DFT results

compound & system & method & remark & XPS chemical shift of Ti 2p3/2 from the substrate component [eV] \\
\hline
clean (001) face of TiSi$_{2}$ in the C54 structure & surface Ti atom (bonded to H and 7 Si, and to C and Ga of the adsorbate; level with the adsorbate-free surface's top heavy atom) beside reacted GaEt3 (split into C4H10Ga (on Si and Ti) and C2H5 (on Si and Ti)), coverage 0.64 per nm² & RPBE ΔSCF on r²SCAN+rVV10 geometries & its lab check passed, but had no case like this; the thin slab distorts; the surface is metastable, as it has a lower form; other products may be lower & 0.44 \\